First-principles data

r2SCAN+rVV10 shifted to the HSE06 gap run on monoclinic Cs2BaIn2Br6 [No. 12] finished: direct absorption onset at α = 1 μm⁻¹ = 3.25 eV, calculated onset–gap separation (E_onset − E_gap) = 0.00 eV, direct absorption onset at α = 10 μm⁻¹ = 3.42 eV, coefficient of direct absorption for 589 nm light = 0.00 per μm, limiting efficiency of a 0.5-micrometre-thick solar cell based on the direct absorption spectrum = 2.5 %
DFT-r2SCAN run on hexagonal La2Pd2SiAs [No. 187] finished: Pd–As nearest-neighbor distance = 2.50 Å, Pd–Si nearest-neighbor distance = 2.50 Å, La–Pd nearest-neighbor distance = 3.25 Å
DFT-r2SCAN run on Ba5Ag4In [P4/mmm] finished: formation energy from the elements = -0.3 eV/atom
r2SCAN+rVV10 run on cubic Rb2SbBr6 [No. 225] finished: 5s-projected local density of states at the Fermi level per eV per antimony atom = 0.76, 5p-projected local density of states at the Fermi level per eV per antimony atom = 0.012, 4p-projected local density of states at the Fermi level per eV per bromine atom = 0.37
DFT-r2SCAN run on Ni2CuZn3 [P4/mmm] finished: bare conduction-electron plasma energy Ep = 6.63 eV, lowest principal unscreened plasma frequency = 6.08 eV, lowest-energy plasmon = 13.22 eV, localized surface plasmon resonance quality factor −ε1/ε2 at 633 nm = 0.90, αs (opaque sample) = 31 %, visible transmittance T_vis at a film thickness of 10 nm = 38 %
r2SCAN+rVV10 shifted to the HSE06 gap run on KFe4HC13O13 [Cc] finished: calculated onset–gap separation (E_onset − E_gap) = 0.00 eV, direct absorption onset at α = 10 μm⁻¹ = 2.71 eV, coefficient of direct absorption for 589 nm light = 0.00 per μm, limiting efficiency of a 0.5-micrometre-thick solar cell based on the direct absorption spectrum = 5.8 %
r2SCAN shifted to the HSE06 gap + spin-orbit coupling run on Cs2LiAlBi2 [Ibam] finished: long-wavelength limit of the optical refractive index n∞ = 3.06, ion-clamped dielectric constant = 9.34, index of refraction at 589 nm = 3.50, long-wavelength birefringence = 0.364, birefringence at 589 nm = 0.502, direct absorption onset at α = 1 μm⁻¹ = 1.10 eV
DFT-r2SCAN run on monoclinic Li3Ce2USe6 [No. 12] finished: on-site magnetic moment m_Ce = 1.05 Bohr magnetons, on-site magnetic moment m_U = 2.61 Bohr magnetons
DFT-r2SCAN run on tetragonal Ca2Rh3PtAs4 [No. 115] finished: net spin magnetic moment including spin–orbit interaction = 0.38 μB per formula unit
r2SCAN+rVV10 run on C8H16CuIN4S2 [C2/c] finished: effective mass of electrons at an angle of 2° to the crystallographic c axis = 1.4 m_e, electron effective mass along the b axis = 3.7 m_e, effective mass of conduction electrons along a direction inclined 2° to the reciprocal lattice vector a* = 30 m_e
DFT-r2SCAN run on monoclinic Ca4RhBi [No. 15] (remark: metallic, and in good metals electrons carry most of the heat) finished: Pugh ratio (K/G) = 2.38, compressional wave velocity = 3.26 km/s, transverse sound velocity = 1.69 km/s, average elastic wave velocity vm = 1.89 km/s, Debye temperature (ΘD) = 179 K, minimum lattice thermal conductivity = 0.37 W/(m·K)
DFT-r2SCAN run on monoclinic NaFeVS3 [No. 11] finished: energy above the convex hull = 22 meV atom⁻¹, atomization energy per atom = 4.28 eV/atom, mass per unit volume = 3.19 g/cm³
DFT-r2SCAN run on orthorhombic VNiSb2 [No. 62] finished: formation energy from the elements = -0.1 eV/atom
r2SCAN+rVV10 run on monoclinic AgMnTe4 [No. 12] finished: electric field gradient Vzz at Ag = -9.94 ×10²¹ V/m², EFG asymmetry (Ag) = 0.05, electric field gradient Vzz at Mn = 1.58 ×10²¹ V/m², EFG asymmetry (Mn) = 0.28, magnitude of the Mn quadrupole coupling constant = 12.6 MHz, highest Mn NQR frequency = 3.74 MHz
DFT-r2SCAN run on cubic Ag3Sn2Ge3P6 [No. 217] finished: avg. Bader charge (Ag) = 0.10 e, avg. Bader charge (Sn) = 0.70 e, avg. Bader charge (Ge) = 0.72 e, avg. Bader charge (P) = -0.64 e
DFT-r2SCAN run on monoclinic Li8CuN3 [No. 12] finished: calculated smallest direct gap = 1.06 eV
DFT-r2SCAN run on tetragonal PrPd2Si2 [No. 139] finished: interband ε2 at 3 eV = 7.7, interband ε2 at 5 eV = 7.6
DFT-r2SCAN run on tetragonal HgPu2O2 [No. 139] finished: Pu spin moment magnitude (with SOC) = 4.14 Bohr magnetons
r2SCAN + spin-orbit coupling run on Mg2In2S5 [R3m] finished: valence-band spin splitting = 3 meV, spin-splitting energy ΔE (CB) = 0.00 meV
DFT-r2SCAN run on Nb3BAs [Cmcm] finished: average Bader volume per Nb atom = 14.7 Å^3, average Bader volume per B atom = 12.1 Å^3, average Bader volume per As atom = 19.8 Å^3
DFT-r2SCAN run on orthorhombic TaNbNi2B2 [No. 38] finished: real part ε1 of the complex permittivity for 633 nm light = 6.0, absorptive part ε2 of the complex permittivity for 633 nm light = 26
DFT-r2SCAN run on hexagonal Ni2InGa [No. 194] finished: V/N = 14 Å3/atom
DFT-r2SCAN run on cubic CaYNi4 [No. 216] finished: 3d-projected local density of states at the Fermi level per eV per calcium atom = 0.25, 4d-projected local density of states at the Fermi level per eV per yttrium atom = 0.55, 3d-projected local density of states at the Fermi level per eV per nickel atom = 0.99
r2SCAN+rVV10 run on tetragonal Ca2SbAs2 [No. 127] finished: bare plasma frequency ωpl = 3.05 eV, root-mean-square Fermi velocity = 5.85 ×10⁵ m/s, ρ0 × λ = 34.2 ×10⁻¹⁶ Ω m², smallest intraband plasma frequency = 2.24 eV, highest plasma frequency ωp in any direction = 4.23 eV, ρ × λ (best axis) = 22.4 ×10⁻¹⁶ Ω m²
DFT-r2SCAN run on Hg2PuF4 [C2/m] finished: V/N = 26 Å3/atom
DFT-r2SCAN run on tetragonal CaPd8Ga4 [No. 139] finished: electron occupation of the 4d subshell per palladium atom = 9.4, occupied Pd 4d band centre relative to EF = -3.02 eV, electron occupation of the 4s subshell per gallium atom = 1.1, occupied Ga 4s band centre relative to EF = -7.38 eV, electron occupation of the 4p subshell per gallium atom = 2.2, occupied Ga 4p band centre relative to EF = -3.96 eV
r2SCAN+rVV10 run on monoclinic C4H4O2 [No. 4] finished: density-of-states mass of conduction electrons = 2.0 m_e, effective density of states for electrons at T = 300 K = 7.2e+19 cm⁻³, energy of the next conduction band above the lowest one = 0.25 eV, hole effective mass = 3.6 m_e, DOS effective mass m*_DOS (holes) = 7.0 m_e, effective density of states at the valence band edge at 300 K = 4.7e+20 cm⁻³
r2SCAN+U shifted to the HSE06 gap run on triclinic Cu2Mn3Cr(PO4)6 [No. 1] finished: calculated onset–gap separation (E_onset − E_gap) = 0.06 eV, direct absorption onset at α = 10 μm⁻¹ = 2.40 eV, coefficient of direct absorption for 589 nm light = 0.00 per μm, limiting efficiency of a 0.5-micrometre-thick solar cell based on the direct absorption spectrum = 18.1 %
DFT-r2SCAN run on orthorhombic ErNiSi3 [No. 65] finished: average Bader volume per Er atom = 14.8 Å^3, average Bader volume per Ni atom = 14.6 Å^3, average Bader volume per Si atom = 16.7 Å^3
DFT-r2SCAN run on tetragonal UCr4C4 [No. 87] finished: Fermi-level DOS including spin-orbit effects = 0.48 per eV per atom
DFT-r2SCAN run on orthorhombic Sr2ScGeS5 [No. 36] finished: formation energy from the elements = -1.8 eV/atom
r2SCAN+rVV10 run on triclinic C19H14N2O2 [No. 2] finished: C–H nearest-neighbor distance = 1.08 Å, C–O nearest-neighbor distance = 1.23 Å, C–N nearest-neighbor distance = 1.29 Å, nearest-neighbour spacing d(C–C) = 1.33 Å